## Zn7S4Te3 in R3m, rhombohedral
r2SCAN meta-GGA results
lattice parameter a: 4.039 Å
unit-cell edge length c: 69.18 Å
density ρ: 4.938 g/cc
⟨d_NN⟩: 2.422 Å

## Sr2PdO4 in Cmmm, orthorhombic
HSE06 hybrid DFT results
formation enthalpy: -1.79 eV per atom